DFT results

According to DFT-HSE06, a neutral N vacancy (site 2 of 7) in YSc5InN7 (space group R3m) (42-atom cell, from the pure elements) (remark: doubtful: it includes the strain energy of another functional's geometry) has a ΔE<sub>f</sub> of 3.95 eV.
According to DFT-HSE06, a neutral silicon monovacancy (V<sub>Si</sub>) (site 3 of 4) in Ge<sub>5</sub>Si<sub>4</sub>C (space group Cm) (30-site supercell, all Δμ = 0 relative to the elemental phases) (remark: doubtful: it includes the strain energy of another functional's geometry) has a ΔE<sub>f</sub> of 1.31 eV.
At the DFT-PBEsol level, neutral zirconium on the palladium site (Zr<sub>Pd</sub>) in AgPdZr (space group P6<sub>3</sub>/mmc) (36-site supercell, all Δμ = 0 relative to the elemental phases) (remark: doubtful: the cell's symmetry or starting geometry may have kept it from a lower structure) shows a ΔE<sub>f</sub> of 2.47 eV.
At the r²SCAN+rVV10 level, a neutral Br vacancy in CoTeBr (space group Pmmn) (24-atom cell, from the pure elements) (remark: doubtful) shows a ΔE<sub>f</sub> of 2.24 eV.